{"formula": "La2AsSe(110) slab", "sg": "P4/mmm", "case": "12.1 Å thick layer", "xc": "DFT-r2SCAN", "remark": "doubtful", "work function [eV]": 2.61}
{"formula": "LuHCl", "case": "neutral Cl-site vacancy (V_{Cl}) in a sheet, 24-atom supercell", "xc": "DFT-PBEsol", "remark": "doubtful", "work function [eV]": 3.77}
{"formula": "SrSc4Zn5", "case": "thin (110)-oriented layer, ~7 Å thick, indexed on the ordered crystal's axes, outermost Sr replaced by Na", "xc": "DFT (LDA)", "work function [eV]": 3.17}
{"formula": "BaLa2Co(11-20) slab", "sg": "P-3m1", "case": "10.1 Å thick layer", "xc": "AM05", "work function [eV]": 1.56}
{"formula": "Ca2BeN2(100) slab", "sg": "I4/mmm", "case": "7.0 Å thick layer", "xc": "PBEsol+D3(BJ)", "work function [eV]": 2.53}
{"formula": "Y5Bi4S(110) slab", "sg": "I4/m", "case": "6.8 Å thick layer", "xc": "DFT-r2SCAN", "work function [eV]": 3.81}
{"formula": "LuCuSi(11-20) slab", "sg": "P6_3/mmc", "case": "6.1 Å thick layer", "xc": "r2SCAN+SOC", "work function [eV]": 4.40}
{"formula": "IrNi2", "sg": "I4/mmm", "case": "(001) surface, 20.6 Å film", "xc": "DFT-r2SCAN", "work function [eV]": 4.83}
{"formula": "Mg4Pd3Au(11-20) slab", "sg": "R-3m", "case": "11.2 Å thick layer", "xc": "DFT (LDA)", "work function [eV]": 4.02}
{"formula": "Sn2HgBi2(100) slab", "sg": "P4/mbm", "case": "12.9 Å thick layer", "xc": "DFT-r2SCAN", "remark": "doubtful", "work function [eV]": 4.09}
{"formula": "Ta8Mo(110) slab", "sg": "I4/mmm", "case": "13.9 Å thick layer", "xc": "r2SCAN+rVV10+SOC", "work function [eV]": 4.93}
{"formula": "Ca2YGa6", "case": "thin (10-10)-oriented layer, approximately 13 Å in thickness, {11-20}-oriented in the parent hexagonal frame, cadmium in place of the outermost calcium", "xc": "TASK", "work function [eV]": 4.52}
{"formula": "Sc4PdIn3(110) slab", "sg": "P4/mmm", "case": "11.6 Å thick layer", "xc": "HSEsol", "work function [eV]": 3.85}
{"formula": "CrAs2(010) slab", "sg": "Cmc2_1", "case": "5.7 Å thick layer", "xc": "DFT (LDA)", "remark": "doubtful", "work function [eV]": 5.05}
{"formula": "W6Mo(001) slab", "sg": "Fmmm", "case": "15.6 Å thick layer", "xc": "DFT-PBEsol", "work function [eV]": 4.88}
{"formula": "TiRh8", "case": "thin (110)-oriented layer, roughly 11 Å in thickness, a {100} face of the cubic parent, outermost rhodium substituted with palladium", "xc": "HISS", "work function [eV]": 4.64}
{"formula": "Nb4VC5(110) slab", "sg": "C2/m", "case": "8.8 Å thick layer", "xc": "r2SCAN+SOC", "work function [eV]": 3.51}
{"formula": "YWN2(001) slab", "sg": "Pnma", "case": "5.2 Å thick layer", "xc": "DFT-r2SCAN", "work function [eV]": 4.33}
{"formula": "Mn3Fe3Ni4(110) slab", "sg": "P4/mmm", "case": "3.5 Å thick layer", "xc": "DFT-r2SCAN", "work function [eV]": 4.38}
{"formula": "LaRhPdSbAs(100) slab", "sg": "P4/nmm", "case": "17.9 Å thick layer", "xc": "r2SCAN+SOC", "work function [eV]": 4.14}
{"formula": "marcasite-type NiSe2", "sg": "Pnnm", "case": "(100) surface, 12.1 Å film", "xc": "MS-PBEl", "work function [eV]": 4.91}
{"formula": "Cu6Zn5Al(010) slab", "sg": "Cmmm", "case": "12.6 Å thick layer", "xc": "DFT-PBEsol", "work function [eV]": 4.83}
{"formula": "Ni3Sn", "sg": "P63/mmc", "case": "(10-10) surface, 13.6 Å film", "xc": "DFT-r2SCAN", "work function [eV]": 4.48}
{"formula": "ZrPdSi", "sg": "P-62m", "case": "(10-10) surface, 22.8 Å film", "xc": "DFT-r2SCAN", "work function [eV]": 3.20}
{"formula": "B27 FeB(001) slab", "case": "7.9 Å thick layer", "experimental value": "FeB (Pnma): work function = 3.6 eV", "xc": "DFT-r2SCAN", "remark": "doubtful", "work function [eV]": 4.62}
{"formula": "MnFeGe(010) slab", "sg": "Pmmn", "case": "3.8 Å thick layer", "xc": "mBEEF", "work function [eV]": 4.57}
{"formula": "NbW2S5Te", "sg": "Cm", "case": "isolated sheet, 2-layer stack", "xc": "rVV10", "remark": "doubtful", "work function [eV]": 5.32}
{"formula": "Sr2Sn", "sg": "Pnma", "case": "(001) surface, 5.0 Å film", "xc": "SOGGA", "work function [eV]": 1.96}
{"formula": "Fe2Co5Ge(100) slab", "sg": "Pbam", "case": "9.7 Å thick layer", "xc": "DFT-PBEsol", "work function [eV]": 4.32}
{"formula": "La2Pd2Au3", "sg": "C2/m", "case": "(001) surface, 13.4 Å film", "xc": "DFT-HSE06", "work function [eV]": 4.28}
{"formula": "ScNi2Al2(100) slab", "sg": "P4/nmm", "case": "7.6 Å thick layer", "xc": "DFT-HSE06", "work function [eV]": 4.14}
{"formula": "Ta4W(100) slab", "sg": "I4/m", "case": "7.3 Å thick layer", "xc": "DFT-PBEsol", "work function [eV]": 4.09}